DFT results

Fe5B2Sb (space group I4/mcm), (001) surface plane | r2SCAN | surface formation energy: 0.94 J m⁻²
ZnNiP2 (space group P-3m1), (0001) surface plane, spin polarization neglected | r2SCAN | surface formation energy: 0.58 J m⁻²
NaBaAlWO6 (space group P63mc), (21-30) surface | r2SCAN | surface formation energy: 0.83 J m⁻²
Sn2CoMnTh (space group P4/nmm), (112) surface plane | r2SCAN | surface formation energy: 1.04 J m⁻²
BeZnP2 (space group Cmcm), (021) surface | r2SCAN | surface formation energy: 0.47 J m⁻²
Na2CdZnBr4 (space group I-42m), (102) surface | r2SCAN | surface formation energy: 0.05 J m⁻²
Cu2AgAsS4 (space group I-4), (100) surface plane | r2SCAN | surface formation energy: 0.39 J m⁻²
Zr3O (space group P6222), (21-30) surface plane | PBEsol | surface formation energy: 1.97 J m⁻²
titanium(III) oxide (space group Fddd), (010) surface plane | r2SCAN | surface formation energy: 0.96 J m⁻²
PtFe3MnB4 (space group P42mc), (113) surface plane | r2SCAN | surface formation energy: 2.01 J m⁻²
CoNi3O4 (space group Cmmm), (021) surface plane | r2SCAN | surface formation energy: 1.08 J m⁻²
Y2HfH7 (space group P-3m1), (01-12) surface | r2SCAN | surface formation energy: 1.04 J m⁻²
ZnIr4Fe2Sc (space group P4/mmm), (101) surface plane | r2SCAN | surface formation energy: 2.48 J m⁻²
InCuMn2 (space group F-43m), (311) surface plane | r2SCAN | surface formation energy: 1.33 J m⁻²
BaTl2GeTe4 (space group P-421c), (101) surface plane | r2SCAN | surface formation energy: 0.27 J m⁻²
CsCuGeS4 (space group P42/mnm), (113) surface | r2SCAN (remark: may be polar) | surface formation energy: 0.23 J m⁻²
NaAsSe2 (space group Pc), (110) surface plane | r2SCAN+rVV10 | surface formation energy: 0.30 J m⁻²
V2CrFe3Si2 (space group Pn-3m), (210) surface | r2SCAN | surface formation energy: 2.69 J m⁻²
manganese disulfide (space group Fd-3m), (311) surface plane | r2SCAN+rVV10 | surface formation energy: 0.87 J m⁻²
nickel ferrite (space group Imma), (120) surface plane | r2SCAN | surface formation energy: 1.24 J m⁻²
BaTcO3 (space group P63/mmc), (11-20) surface | r2SCAN | surface formation energy: 1.25 J m⁻²
AgTh2NaSb2O2 (space group P-4m2), (110) surface plane | r2SCAN | surface formation energy: 0.78 J m⁻²
BiY2Se (space group P63/mmc), (10-10) surface plane | r2SCAN | surface formation energy: 0.75 J m⁻²
Sn2Al3Nb15 (space group P-4m2), (100) surface plane | r2SCAN | surface formation energy: 2.15 J m⁻²